Na₂O₃V (space group Cmc2₁, No. 36), in the Na₂SiO₃ lattice
functional: r2SCAN
average nearest-neighbour interatomic distance: 1.898 angstrom
average distance from the V site to its 4 nearest neighbors: 1.792 angstrom

SnGe (space group F-43m), +2.25% shear strain between [110] and [001]
functional: PBE
average nearest-neighbour interatomic distance: 2.678 angstrom
distance from germanium to the closest atom in its first coordination shell: 2.678 angstrom
longest center-to-vertex distance in the Ge coordination polyhedron: 2.697 angstrom

O₂SeSr₃ (space group I4/mmm, No. 139), in the Ba₃O₂Se lattice
functional: PBEsol
average nearest-neighbour interatomic distance: 2.584 angstrom
avg. 1NN shell distance (Sr site): 2.904 angstrom

MoN₂W (space group P3̄m1, No. 164), strained +5.4% in shear between [0001] and [112̄0]
functional: PBEsol
average nearest-neighbour interatomic distance: 2.119 angstrom
distance from nitrogen to the closest atom in its first coordination shell: 2.118 angstrom
longest center-to-vertex distance in the N coordination polyhedron: 2.226 angstrom

CrSSe (space group P3m1, No. 156), biaxially strained by +1% in the (0001) plane, cell otherwise fixed
functional: rev-vdW-DF2
average nearest-neighbour interatomic distance: 2.403 angstrom
distance from chromium to the closest atom in its first coordination shell: 2.327 angstrom
longest center-to-vertex distance in the Cr coordination polyhedron: 2.512 angstrom

AgBiP₂Se₆, freestanding sheet, in-plane ε_xx = ε_yy = +1.5%
functional: PBE
average nearest-neighbour interatomic distance: 2.362 angstrom
thickness between the outermost atoms: 3.562 angstrom
distance from selenium to the closest atom in its first coordination shell: 2.214 angstrom
longest center-to-vertex distance in the Se coordination polyhedron: 2.217 angstrom

La2Mn2O7 (space group Fd-3m), on the lattice of Y2Mn2O7
functional: PBEsol
average nearest-neighbour interatomic distance: 1.947 angstrom
average distance from the La site to its 2 nearest neighbors: 2.132 angstrom

CdMnSeTe (space group P3m1, No. 156), in the CdZnSeTe lattice
functional: PBE
average nearest-neighbour interatomic distance: 2.624 angstrom
average distance from the Mn site to its 4 nearest neighbors: 2.638 angstrom

S₅Se₃Zr₄, freestanding sheet
functional: PBEsol
average nearest-neighbour interatomic distance: 2.574 angstrom
thickness between the outermost atoms: 3.286 angstrom
cell length a: 3.675 angstrom
lattice parameter b: 12.71 angstrom
average distance from the Zr site to its 6 nearest neighbors: 2.595 angstrom

Hf₂O₈TaW (space group Cmmm, No. 65), biaxially strained by -3% in the (001) plane, cell otherwise fixed
functional: LDA
average nearest-neighbour interatomic distance: 1.977 angstrom
distance from tantalum to the closest atom in its first coordination shell: 1.948 angstrom
longest center-to-vertex distance in the Ta coordination polyhedron: 2.009 angstrom

Hf₄S₃Se₂Te₃, freestanding sheet, in-plane ε_xx = ε_yy = +2%
functional: PBE
average nearest-neighbour interatomic distance: 2.665 angstrom
thickness between the outermost atoms: 3.843 angstrom
distance from tellurium to the closest atom in its first coordination shell: 2.891 angstrom
longest center-to-vertex distance in the Te coordination polyhedron: 2.937 angstrom

nickelous oxide, freestanding sheet, in-plane ε_xx = ε_yy = -0.75%
functional: PBEsol
average nearest-neighbour interatomic distance: 1.872 angstrom
thickness between the outermost atoms: 0.000 angstrom
distance from oxygen to the closest atom in its first coordination shell: 1.872 angstrom
longest center-to-vertex distance in the O coordination polyhedron: 1.872 angstrom

Ba2AsVO6 (space group Pm), on the lattice of Ba2SbVO6
functional: PBEsol
average nearest-neighbour interatomic distance: 1.920 angstrom
average distance from the As site to its 4 nearest neighbors: 1.930 angstrom

AlGa₃O₆ (space group Cm, No. 8), under uniaxial strain of +2% in the [010] direction, other dimensions fixed
functional: PBEsol
average nearest-neighbour interatomic distance: 1.864 angstrom
distance from gallium to the closest atom in its first coordination shell: 1.839 angstrom
longest center-to-vertex distance in the Ga coordination polyhedron: 2.097 angstrom

Si₂VZr (space group R3̄m, No. 166), in the ZrTaSi₂ lattice
functional: PBE
average nearest-neighbour interatomic distance: 2.582 angstrom
average distance from the V site to its 6 nearest neighbors: 2.526 angstrom

Co₂HfSi₂ (space group I4/mmm, No. 139), biaxially strained by +1.6% in the (001) plane, cell otherwise fixed
functional: PBEsol
average nearest-neighbour interatomic distance: 2.373 angstrom
distance from hafnium to the closest atom in its first coordination shell: 2.902 angstrom
longest center-to-vertex distance in the Hf coordination polyhedron: 3.039 angstrom

manganese disulphide (space group Pa3̄, No. 205), under uniaxial strain of -2.25% in the [111] direction, other dimensions fixed
functional: PBEsol
average nearest-neighbour interatomic distance: 2.232 angstrom
distance from manganese to the closest atom in its first coordination shell: 2.235 angstrom
longest center-to-vertex distance in the Mn coordination polyhedron: 2.261 angstrom

MoVTe2Se2 (space group P3m1), +1.5% biaxial strain in the (0001) plane, other dimensions held
functional: rev-vdW-DF2
average nearest-neighbour interatomic distance: 2.598 angstrom
distance from molybdenum to the closest atom in its first coordination shell: 2.569 angstrom
longest center-to-vertex distance in the Mo coordination polyhedron: 2.735 angstrom

Hg5S3SeTe (space group R3m), -4.5% biaxial strain in the (0001) plane, other dimensions held
functional: PBEsol
average nearest-neighbour interatomic distance: 2.514 angstrom
distance from mercury to the closest atom in its first coordination shell: 2.456 angstrom
longest center-to-vertex distance in the Hg coordination polyhedron: 2.728 angstrom

Hg₃S₄Zn (space group Cm, No. 8), in the ZnCd₃S₄ lattice
functional: PBEsol
average nearest-neighbour interatomic distance: 2.413 angstrom
average distance from the Hg site to its 4 nearest neighbors: 2.519 angstrom

LuO₃V (space group Pm3̄m, No. 221), in the LaVO₃ lattice
functional: PBEsol
average nearest-neighbour interatomic distance: 2.080 angstrom
average distance from the Lu site to its 12 nearest neighbors: 2.716 angstrom

molybdenum(VI) sulfide, freestanding sheet, in-plane ε_xx = ε_yy = +0.5%
functional: PBEsol
average nearest-neighbour interatomic distance: 2.190 angstrom
thickness between the outermost atoms: 6.124 angstrom
distance from sulfur to the closest atom in its first coordination shell: 2.096 angstrom
longest center-to-vertex distance in the S coordination polyhedron: 2.467 angstrom

B₈FeMn (space group P2/m, No. 10), under uniaxial strain of -3% in the [001] direction, other dimensions fixed
functional: PBE
average nearest-neighbour interatomic distance: 1.733 angstrom
distance from iron to the closest atom in its first coordination shell: 1.964 angstrom
longest center-to-vertex distance in the Fe coordination polyhedron: 2.247 angstrom

GeHgO₃ (space group R32, No. 155), biaxially strained by -3% in the (0001) plane, cell otherwise fixed
functional: PBEsol
average nearest-neighbour interatomic distance: 1.956 angstrom
distance from mercury to the closest atom in its first coordination shell: 2.147 angstrom
longest center-to-vertex distance in the Hg coordination polyhedron: 2.147 angstrom